Calculated properties

According to RPBE//rev-vdW-DF2, Al(Me-amd)(CH3)2* → Al(CH3)2* + Me-amd* on Al/Sc-terminated Al3Sc(111) (Me-amd: N,N'-dimethylacetamidinate) has an apparent activation barrier, referenced to the gas-phase reactant of 0.95 eV. At the r2SCAN+rVV10//rev-vdW-DF2 level, SiClOC(CH3)(CHC(CH3)(O)) adsorbed on Co/Si-terminated CoSi(100) (remark: the same calculation in rev-vdW-DF2 missed its lab check; the slab's lower magnetic state isn't used) shows a formation energy relative to CH4(g), H2O(g), SiH4(g), HCl(g) and H2(g) of 2.12 eV. According to harmonic transition-state theory on optB88-vdW//rev-vdW-DF2, CH3CH* → CH3C* + H* on Ru(10-15) (remark: the same calculation in rev-vdW-DF2 missed its lab check on barriers) has a log10 of the rate constant of the forward reaction in s⁻¹ at 200 °C of 10.1, a log10 of the rate constant of the forward reaction in s⁻¹ at 300 °C of 10.5, a log10 of the rate constant of the forward reaction in s⁻¹ at 400 °C of 10.9 and a log10(k_rev/s⁻¹) at 300 °C, per site at unit coverages of 5.6. According to HISS, an O vacancy in amorphous In-Ga-Zn oxide (In:Ga:Zn = 1:1:4) (mean over sites) (remark: a learned potential made the glass; not checked against measurements; some of its traps are shallow in r2SCAN, and may ionise in a larger cell) has a (+2/0) charge transition level below the CBM of 0.27 eV, an energy separation E_C − E_T for the +2/0 transition, each charge state having made any downhill hop of 0.14 eV and a +2/0 charge transition level below the conduction-band edge, without any site change between charge states of 0.48 eV. At the DFT-HSE06 level, N on O's site next to P on Si's site in alpha-quartz SiO2 in P3221 (charge +1, spin 1/2, about C1 symmetry, nucleus: P with 3 O at 1.53 Å and 1 N at 1.62 Å, part of the defect, 1.62 Å from the atom with the most spin) (remark: the isotropic part lacks core polarization) shows a ³¹P HFC A_xx (principal value of smallest magnitude) of -91.6 MHz, a ³¹P A-tensor principal component of second-largest magnitude of -96.5 MHz and a ³¹P HFC A_zz (principal value of largest magnitude) of -98.3 MHz. According to DFT-PBEsol, the band of the Si-H stretch of SiH bonded to three Si (one mode per cell) at the reacting site after the step H2O(g) → OH* + H* (at the two atoms of one dimer (bare Si and bare Si)) on (2×1) reconstruction of clean Si(001) (2.4 nm² cell) (remark: the product may have lower forms) has a bond length averaged over the stretching bonds of 1.506 Å. At the harmonic transition-state theory on r2SCAN+rVV10//rev-vdW-DF2 level, the reaction Ir(EtCp)(cod)* → Ir(cod)* + (EtCp)* on Ir(111) precovered with 5.0 O per nm² (1.61 nm² cell, cod: 1,5-cyclooctadiene) (remark: the same calculation in rev-vdW-DF2 missed its lab check on clean surfaces' barriers; any barrier to entering the layer is left out; the saddle is mainly another motion than the bond's breaking; may be too fast, as any rise to the separated fragments isn't counted) shows a log10 of the reactive sticking probability at 300 °C, assuming no blocking by the layer of 0.0. At the PBE0-D3(BJ)/SMD//B3LYP-D4 with no outer waters level, the aqueous conversion of [In(C6H4NO2)(H2O)4]²⁺ (octahedral, singlet, ligand bound by 1 carboxyl O and 1 ring N) to [In(C6H5NO2)(OH)(H2O)4]²⁺ (octahedral, singlet, ligand bound by 1 carboxyl O, protonated at ring N) (balanced by liquid water; ligand, in any protonation state: picolinate) (remark: not checked against measurements) shows a standard Gibbs energy change (ΔG°, 25 °C) of 27.3 kJ/mol. At the transition-state theory on r2SCAN-D4//ωB97M-V level, the gas-phase reaction PbEt4 → PbHEt3 + C2H4 (remark: not checked against measurements) shows a log10(k∞/s⁻¹) at 200 °C of -15.3, a log10(k∞/s⁻¹) at 300 °C of -10.4 and a log10(k∞/s⁻¹) at 400 °C of -6.9. According to BEEF-vdW on rescaled rev-vdW-DF2 geometries, the B_Rh defect 2.2 Å below the Rh(111) surface (B relaxes off the site) (remark: the same calculation in rev-vdW-DF2 missed its lab check on pure metals) has an energy change on replacing one rhodium atom with boron drawn from gaseous BH3 less 3/2 H2, the removed atom going to solid rhodium of -0.20 eV and a solute segregation energy (zero at the corresponding site 4.3 Å deep, negative where this site is more stable) of -0.54 eV. At the ωB97M-V//r2SCAN+rVV10 level, the reaction [CH3O3S]* + Ru(tmm)(CO)3 → [CH3O3S]Ru(tmm)(CO)2* + CO (Ru(tmm)(CO)3 = tricarbonyl(trimethylenemethane)ruthenium) at a full inhibitor layer of methanesulfonic acid (bound by MeSO3H + NH2* → CH3SO3* + NH3; 3.4 per nm²) on a-Si3N4 slab terminated by NH2 (4.3 nm⁻²) and NH (4.3 nm⁻²) (1.16 nm² cell) (remark: not checked against measurements; an unconfirmed saddle; its edge-sharing tetrahedra may be unusually reactive; one patch of a glass that a learned potential made; the slab has a lower form) shows an E_TS relative to the separated reactants of 1.11 eV and a ΔE‡ (from the adsorbed state) of 1.85 eV. At the optB88-vdW//rev-vdW-DF2 level, dissociation of adsorbed CCHC into CCC* and H* on Al-terminated Al3Ta(110) (remark: the same calculation in rev-vdW-DF2 missed its lab check) shows a transition-state energy relative to the adsorbed reactant of 1.36 eV. At the DFT-PBEsol level, random vacancies on the Ru sublattice of Ru2Al3 in I4/mmm, #139 (6.0 per 100 lattice sites, or 15% of the Ru sites) shows a volumetric mass density of 6.28 g/cm³ and a volume change relative to the perfect crystal with the same number of lattice sites (uncertainty at least 0.5 percentage points) of -0.8 %. At the ωB97M-V/SMD//B3LYP-D4 level, the first transition state in the aqueous cleavage of the Si-Cl bond of Si(SiH3)3-Cl (a cluster model of silicon after a halogen's etch) by water (helped by H3PO4) (3 further explicit waters, etchant at 1 mol/L, associative path; at this point: Si-O forms) shows a Wiberg bond index of the Si–Cl bond to the leaving group of 0.60, an IAO partial charge of the central Si of 0.27 e, a partial charge on the leaving chlorine from intrinsic atomic orbital analysis of -0.51 e and a Wiberg index of the developing Si···O bond of 0.20. At the LAK on r2SCAN geometries level, an O atom (bonded to 1 In, 1 Ga and 1 Zn at 1.83 to 2.09 Å) in In-Ga-Zn oxide (amorphous, 1:3:2 metal atomic ratio) (defect-free, quenched sample 3) (remark: such values missed their lab check; a learned potential made the glass) shows a ¹⁷O quadrupole coupling constant (C_Q) of 4.83 MHz. At the DFT-HSE06 level, interstitial Mo in monoclinic HfO2 in P21/c (charge +1, spin 1/2, about C1 symmetry, nucleus: O with 3 Hf at 2.03 to 2.12 Å, 2.93 Å from the atom with the most spin) shows an oxygen-17 hyperfine interaction tensor eigenvalue closest to zero of -14.1 MHz, a ¹⁷O HFC principal value A_ii (second largest in magnitude) of -14.2 MHz, a largest-magnitude principal value of the ¹⁷O hyperfine tensor of -24.9 MHz and a core-polarization contribution to the ¹⁷O isotropic hyperfine coupling constant of 2.56 MHz. According to r2SCAN+rVV10, SrHfO3 (perovskite, 8 f.u. cell, 1 Ga in place of Hf, 1 F in place of O) (lowest arrangement found, stress-free, space group P1, pseudocubic axes a ≤ b ≤ c) (remark: not checked against measurements; includes local shifts around the defects) has a site-averaged Hf polar displacement δ_a of 0.001 Å, an average polar displacement of Hf along b of 0.004 Å, an avg. Hf polar shift ∥ c of 0.021 Å and an ionic polarisation (point-charge model, formal valences) of 1.2 μC cm⁻². According to HSE06-D3//r2SCAN+rVV10, MoO2Cl2 on the clean bixbyite In2O3(111) surface (coverage 0.56 per nm², reacted: split into MoO2Cl (on In and O) and Cl (on In), 1 Mo-Cl bond opened) (remark: not checked against measurements; other products may be lower) has a reaction energy for chemisorption from the gas, with reaction at the surface (negative = exothermic) of -3.81 eV. At the r2SCAN+rVV10//rev-vdW-DF2 level, the reaction Ni(CH2CHCH2)2(g) + AlI3(g) → NiAl(s) + 3 C2H2(g) + 1/2 H2(g) + 3 HI(g) (remark: this method missed its lab check, putting depositions too far uphill) shows an electronic reaction energy ΔE_r of 8.16 eV, a Gibbs free energy change at 200 °C for gaseous reactants and products each at 1 bar of 4.43 eV, a Gibbs free energy change at 300 °C for gaseous reactants and products each at 1 bar of 3.78 eV and a Gibbs free energy change at 400 °C for gaseous reactants and products each at 1 bar of 3.13 eV. According to rev-vdW-DF2, Pt(CH3)(CO)* on Pt(111) has a total net Bader charge summed over the adsorbate atoms of 0.01 e, a Δφ on adsorption at 1.29 nm² per adsorbate of -0.32 eV and a highest harmonic vibrational frequency of the adsorbate of 3018 cm-1. At the PBEsol + Landauer transport level, the fcc Ir(111) / 4 atomic planes of CsCl-type NiAl(110) / fcc Ir(111) junction (listed from the bottom up, matched at 13:7:13 surface cells, strained by up to 1.8%, close-packed rows parallel, the two leads twinned) (remark: the same calculation in r2SCAN missed its lab check on sharp joins of pure metals; an idealized interface) shows a resistance–area product (RA) of 1.29 fΩ m², a mean electron reflection probability of 71.3 % and an area-normalised Landauer conductance, G/A of 0.5509 ×10¹⁵ S/m². At the DD-PBE0 + transition-state theory with r2SCAN prefactors level, interstitial H in amorphous In-Ga-Zn oxide (In:Ga:Zn = 10:1:1) (177-atom sample no. 1) (remark: a learned potential made the glass; the activation energy is too high, to judge by measurements; the highest saddle's energy is only estimated) shows a log D (base 10, D in cm²/s) for the +1 charge state at 100 °C of -23.6, a log D (base 10, D in cm²/s) for the +1 charge state at 200 °C of -18.8, a log D (base 10, D in cm²/s) for the +1 charge state at 300 °C of -15.6 and a log D (base 10, D in cm²/s) for the +1 charge state at 400 °C of -13.3. At the DFT-r2SCAN level, S trapped at a vacancy of Cu in CuAl2 in I4/mcm (remark: not checked against measurements) shows a log10 of the vacancy-to-host-atom ratio at which half of the sulfur is trapped at 100 °C of -9.1, a log10 of the vacancy-to-host-atom ratio at which half of the sulfur is trapped at 400 °C of -5.8 and a log10 of the vacancy-to-host-atom ratio at which half of the sulfur is trapped at 800 °C of -4.3. According to ωB97M-V//ωB97X-D3(BJ), gaseous CrF3 (name: chromium trifluoride) (remark: not checked against measurements) has an IE_v of 11.71 eV, an IE_ad of 11.44 eV, a vertical EA of 1.30 eV, an adiabatic electron affinity of 2.44 eV and a VDE (anion) of 3.55 eV. At the LAK + Boltzmann transport with a constant mean free path level, NaSi6 in Cmcm, #63 (r2SCAN structure, axes a < b < c) (remark: not checked against measurements) shows a transverse ordinary magnetoresistance Δρ/ρ_0 (three-axis mean, B × mean free path = 100 T·nm) of 0.86 %, a transverse ordinary magnetoresistance Δρ/ρ_0 (three-axis mean, B × mean free path = 1000 T·nm) of 38 %, an orbital magnetoresistance with field parallel to current (average of three axes, B times mean free path = 100 T nm) of 0.47 % and an orbital magnetoresistance with field parallel to current (average of three axes, B times mean free path = 1000 T nm) of 20 %. According to transition-state theory on rev-vdW-DF2//r2SCAN+rVV10 (no better than guessing on published processes), the initial uptake of HfCl4 after the inhibitor butanethiol (100 Pa; a layer with a one-molecule gap in each cell wherever it stays) on bare Pt(111) versus amorphous SiO2 with 4.1 OH per nm² (precursor at 10 Pa) (remark: this method missed its lab check on sticking probabilities; first steps on ideal surfaces, not a film's selectivity; one patch of a glass that a learned potential made; the limits are for a further step that takes 1 s or no time; the slab has a lower form; this approach missed its lab check on selectivity; uptake on Pt(111) is rough) has a lower limit of the common logarithm of the Pt(111)-to-SiO2 uptake-rate ratio at 150 °C of -10.3, a lower limit of the common logarithm of the Pt(111)-to-SiO2 uptake-rate ratio at 250 °C of -11.0, a lower limit of the common logarithm of the Pt(111)-to-SiO2 uptake-rate ratio at 350 °C of -11.2, an upper estimate of log10 of the uptake rate on Pt(111) relative to SiO2 at 150 °C of -0.5, an upper estimate of log10 of the uptake rate on Pt(111) relative to SiO2 at 250 °C of -0.5 and an upper estimate of log10 of the uptake rate on Pt(111) relative to SiO2 at 350 °C of -0.1. According to CCSD(T)//ωB97X-D3(BJ), the gas-phase dissociative electron attachment e⁻ + Ta(O)Me2 → Ta(O)Me⁻ + CH3 (remark: not checked against measurements) has a thermochemical threshold E_th(0 K) of 1.94 eV. At the a collision-limit estimate on CCSD(T)//PBE0-D3(BJ) level, the gas-phase reaction Ti(SiMe3)(NMe2)3 → Ti(NMe2)3 + SiMe3 (remark: not checked against measurements) shows a log10 of an upper bound on the high-pressure rate constant in s⁻¹ at 200 °C of -7.6, a log10 of an upper bound on the high-pressure rate constant in s⁻¹ at 300 °C of -2.8 and a log10 of an upper bound on the high-pressure rate constant in s⁻¹ at 400 °C of 0.5. At the DFT (LDA) level, HfO2 (polar orthorhombic Pca2₁) doped with Ca on 3.12% of the cation sublattice and charge-balanced by vacancies on 1.56% of O sites ((001) film at +1% biaxial strain, one quasi-random Hf31CaO63 cell, single domain, axis 1 the long one and 3 along the polarization as counted from fluorite) (remark: not checked against measurements) shows a d33,f along the film normal of -4.29 pm/V. At the HSE06-D3(BJ)//r2SCAN+rVV10 level, MoO2Br2 adsorbed on a full inhibitor layer of acetic acid (bound by AcOH + OH* → C2H3O2* + H2O; 5.4 per nm²) on non-crystalline Al2O3 with 7.2 surface OH groups per square nanometer (1.11 nm² cell) (remark: not checked against measurements; one patch of a glass that a learned potential made; the reference layer relaxed to a lower form; the slab has a lower form) shows an adsorption energy for molecular (undissociated) adsorption, negative if favourable of -1.00 eV. According to PBEsol on r2SCAN geometries, an extra Ir atom in amorphous TaC (relaxed from the largest voids, mean over sites) (remark: not checked against measurements; a learned potential made the glass; the glass settled further at some sites) has an incorporation energy with respect to bulk Ir of -1.10 eV. According to HSE06 on r2SCAN geometries, an In atom (bonded to 4 O and 1 H; to 5 O without the defect; 1.90 Å from the defect) at an O vacancy holding one H (charge +1; as H on metal; the missing O was bonded to 2 In and 1 Ga; nearest metals In at 2.0 Å, Ga at 2.0 Å, In at 2.1 Å, Ga at 3.0 Å and In at 3.5 Å) in low-density amorphous InGaZnO4 (5.24 g/cm³) (remark: such values missed their lab check, which had only other elements; a learned potential made the glass) has a QCC C_Q for In-115 of 299 MHz.